{"compound": "α-cristobalite SiO2(101) with 4.9 single silanols per nm²", "system": "etch step (*CH2)(*O)2SiF + HF(g) + NH3(g) → (*O)2SiF2 + *CH3 + NH3(g) (HF breaking the Si-C back bond, with NH3 as the proton's relay; CH2 in place of one of the site's O neighbours), 1.63 nm² cell", "method": "transition-state theory on ωB97M-V//r2SCAN+rVV10", "remark": "r2SCAN+rVV10 missed its lab check on barriers", "log10 of the rate constant (s⁻¹) from the adsorbed state at 25 °C": -25.9, "log10 of the rate constant (s⁻¹) from the adsorbed state at 250 °C": -9.5, "log10 of the rate constant (s⁻¹) from the adsorbed state at 600 °C": -0.8}